DFT results

## TiMnCoGe(110) slab [F-43m], 4.1 Å film
rev-vdW-DF2 results
remark: doubtful
workfunction: 4.45 eV

## In2PAs [Cm]
HSE06 hybrid DFT results
calculated largest gap near E_F: 0.851 eV
calculated E_LUMO − E_HOMO: 0.851 eV